Within r2SCAN meta-GGA, Zn solute at a Σ27 [1-10](115) symmetric tilt GB in FCC Cu (solute swapped for a Cu atom 0.3 Å from the plane of the boundary, one per 1.00 nm² of boundary area) (remark: this method missed its lab check) is found to have a dopant or impurity segregation energy, bulk Cu substitutional site as zero (negative if trapped) of 0.00 eV.